formula	space group	system	measured	method	remark	γ_surf [J/m2]
tetragonal LaPd2As2(100)	I4/mmm, No. 139	8.7 Å thick film	-	WC	doubtful: it includes the strain energy of another functional's geometry	1.3
rhombohedral CdSnSb2(11-20)	R3m, No. 160	9.3 Å thick film	-	PBEsol	-	0.4
monoclinic ordered In0.5Ga0.25Al0.25P(010)	Cm, No. 8	8.0 Å thick film	-	MACE-MPA-0 (machine-learned potential)	-	0.6
W(110)	-	11.2 Å thick film	W (Im-3m): mean surface energy = 2.9 J/m² (crystal-vapour)	PBE	-	3.4
CsCl-type NiAl(110)	-	6.1 Å thick film	-	PBE	-	1.6
alpha-MoSi2	I4/mmm	(001) surface, 3.9 Å film	-	PBEsol	-	2.6
hexagonal Cd3Se2Te(10-10)	P63mc, No. 186	11.4 Å thick film	-	PBEsol	-	0.2
monoclinic CoNiSi4(001)	C2/m, No. 12	6.4 Å thick film	-	MACE-MPA-0 (machine-learned potential)	-	1.6
cubic NiSi2(111)	Fm-3m, No. 225	6.2 Å thick film	-	vdW-DF-cx	-	1.4
rhombohedral CaGeSi(11-20)	R3m, No. 160	5.9 Å thick film	-	PBE	-	0.8
greenockite (CdS)	-	(11-20) facet, 4.2 Å thick film	-	PBE	-	0.3
orthorhombic W2MoSi6(001)	Immm, No. 71	4.8 Å thick film	-	r2SCAN	doubtful: it includes the strain energy of another functional's geometry	2.8
LaY	R-3m	(10-10) surface, 4.2 Å film	-	PET-OMat-S (machine-learned potential)	-	0.9
trigonal Al3N2As(11-20)	P3m1, No. 156	6.5 Å thick film	-	PBEsol	-	0.7
monoclinic Cd3SSeTe(010)	Cm, No. 8	4.3 Å thick film	-	AM05	-	0.2
D022-TiGa3(100)	-	5.7 Å thick film	-	PBE	-	1.4
Pd(110)	-	16.4 Å thick film	Pd (fcc, Fm-3m): mean surface energy = 2.1 J/m²	SevenNet-0 (machine-learned potential)	-	1.4
orthorhombic ZrS2(100)	Pca21, No. 29	12.8 Å thick film	-	PBEsol	-	1.1
rhombohedral GaAlO3(11-20)	R3c, No. 161	9.8 Å thick film	-	PW91	doubtful: it includes the strain energy of another functional's geometry	1.7
trigonal Cd4As2S(11-20)	P3m1, No. 156	4.4 Å thick film	-	r2SCAN	doubtful: it includes the strain energy of another functional's geometry	0.2
tetragonal Fe3Ni2(110)	I4/mmm, No. 139	5.3 Å thick film	-	PBE	-	2.4
monoclinic Ti2CuAl3(010)	Cm, No. 8	3.8 Å thick film	-	r2SCAN	doubtful: it includes the strain energy of another functional's geometry	1.9
CdZn3O4	P3m1	(11-20) surface, 4.9 Å film	-	MACE-MPA-0 (machine-learned potential)	-	0.8
trigonal CrFe2(10-10)	P-3m1, No. 164	10.3 Å thick film	-	PBEsol	-	3.3
monoclinic ordered AlP0.25As0.75(010)	Cm, No. 8	4.0 Å thick film	-	r2SCAN	-	0.7
NiSi	Pmmn	(010) surface, 4.9 Å film	-	SevenNet-l3i5 (machine-learned potential)	doubtful	1.7
tetragonal Rb5Sr2Bi3(100)	I4/mmm, No. 139	8.8 Å thick film	-	PET-OMAD-S (machine-learned potential)	-	0.3
trigonal GaBP2(11-20)	P3m1, No. 156	8.8 Å thick film	-	PBE+D3(BJ)	doubtful: it includes the strain energy of another functional's geometry	0.7
Sn4PbS3Te2	R3m	(11-20) surface, 4.3 Å film	-	r2SCAN	doubtful: it includes the strain energy of another functional's geometry	0.1
Ag(111)	-	9.6 Å thick film	Ag (Fm-3m): mean surface energy = 1.13 J/m² (solid-vapor)	PET-OMat-S (machine-learned potential)	-	0.7
orthorhombic ordered W0.6Mo0.4(010)	Fmmm, No. 69	8.9 Å thick film	-	PET-OMAD-S (machine-learned potential)	-	3.3
monoclinic In2AlP2As(010)	Cm, No. 8	10.3 Å thick film	-	PBE+D3	doubtful: it includes the strain energy of another functional's geometry	0.8